With r2SCAN+U, we obtain for orthorhombic copper(II) tantalate (CuTa<sub>2</sub>O<sub>6</sub>) (Immm) a mean atomic volume of 11.8 A^3/atom. With DFT-HSE06, we obtain for HgGa2SiAs4 (I-4) a calculated band-gap energy of 0.69 eV. With r2SCAN+rVV10, we obtain for tetragonal AgIn<sub>2</sub>SbTe<sub>2</sub> (I-4m2) a maximum directional lattice thermal conductivity at 300 K from the Boltzmann transport equation with r2SCAN of 2.50 W m-1 K-1. In experiments on GaAs0.25Sb0.75 (alloy, F-43m), the band gap is 0.68 eV (polycrystal, 300 K, optical). Calculations on cubic Ga<sub>4</sub>Sb<sub>3</sub>As (P-43m) with DFT-HSE06 yield a calculated smallest valence-to-conduction band separation at the same k-point of 0.71 eV. Calculations on tetragonal Pd<sub>2</sub>ZrS<sub>4</sub> (I4<sub>1</sub>/a) (gap: G0W0, wavelength: 248, period: 100, width: 30, height: 150) with r2SCAN with the gap of G0W0@r2SCAN, with independent particles yield a thin-film refractive index (n) at λ = 248 nm of 2.74 and an extinction coefficient κ of the film at a wavelength of 248 nm of 2.16. With DFT-r2SCAN, we obtain for Zr3NbN4 (Pm-3m) a mean atomic volume of 11.7 A^3/atom. With strained cells' levels (r2SCAN, without spin-orbit coupling), we obtain for SnGeTe2 (R3m) (temperature: 600, bands: hse06, carriers: holes, doping: 19) a deformation potential constant for holes of 3.1 eV. Calculations on monoclinic K<sub>2</sub>Hf<sub>3</sub>O<sub>6</sub>(O<sub>2</sub>) (P2<sub>1</sub>/m) with r2SCAN0 yield a calculated band-gap energy of 6.48 eV. Calculations on the (001) tetragonal Bi<sub>4</sub>Au<sub>2</sub>O<sub>9</sub> surface (P-42<sub>1</sub>c) with DFT-r2SCAN yield an ionization potential of 4.86 eV. Calculations on monoclinic TiV<sub>4</sub>C<sub>4</sub> (C2/m) with DFT-PBEsol yield a shear elastic modulus of 173 GPa and a Young's modulus of 418 GPa. With DFT-HSE06, we obtain for NdZnPO (R-3m) a mean atomic volume of 17.8 A^3/atom. Calculations on CuNOF4 (P-1) with r2SCAN+rVV10 yield a density of 3.29 g/cm^3, an E<sub>compound</sub> − E<sub>competing</sub> phases of 12 meV per atom and an energy of cohesion of 3.36 eV per atom. With DFT-r2SCAN, we obtain for MgMoO4 (F-43m) a density of 1.97 g/cm^3, an E<sub>compound</sub> − E<sub>competing</sub> phases of 69 meV per atom and an energy of cohesion of 5.54 eV per atom. Calculations on rhombohedral HfTa<sub>3</sub>Fe<sub>5</sub>Sb<sub>4</sub> (R3m) with DFT-r2SCAN yield a shear elastic modulus of 82 GPa and a Young's modulus of 211 GPa. Calculations on trigonal ScGa<sub>2</sub>RhO<sub>6</sub> (P-3m1) (temperature: 300) with DFT-HSE06 yield a largest eigenvalue of the κ<sub>l</sub> tensor at 300 K (HSE06 + BTE) of 32.43 W m-1 K-1, a HSE06-BTE average κ<sub>lat</sub> at 300 K with no isotope scattering of 28.20 W m-1 K-1, a Γ<sub>4ph</sub>/Γ<sub>total</sub> of heat-carrying modes (300 K, BTE, HSE06) of 4.3 %, a mean free path above which phonons carry half of the heat at 300 K (Boltzmann transport, HSE06) of 96.8 nm, a κ<sub>lat</sub> (a axis, 300 K, HSE06 BTE) of 32.43 W m-1 K-1 and a κ<sub>lat</sub> along the b axis at 300 K from the phonon Boltzmann equation in HSE06 of 32.43 W m-1 K-1. With r2SCAN+U, we obtain for the (001) surface of Sr6PbFe4O10Br4Cl2 (Pmm2) a γ<sub>surf</sub> of 0.08 J/m2.